Simulation summary

We ran r2SCAN+U+rVV10 on europium(II) molybdate (space group #88) and found that its largest atomic magnetic moment is 6.45 μB, its magnetization is 1.01 T, its abs((N_↑ − N_↓)/(N_↑ + N_↓)) at E_F is 100 % and its energy by which FM order is favored over the best competing order is 11 meV per magnetic atom.
We ran r2SCAN on the (132) facet of Mo2 V7 W2 (space group #12) and found that its γ_surf is 3.04 J m-2.
We ran r2SCAN on HfAl4C4 (space group P-3m1) and found that its heat of formation is -0.40 eV atom⁻¹.
When Cu4 K1 P2 (space group #166) (non-spin-polarized) is calculated with r2SCAN, the mass density is 5.10 g/cm³, the cohesive energy of the solid is 3.58 eV atom⁻¹ and the Fermi-level density of states is 0.228 per eV per atom.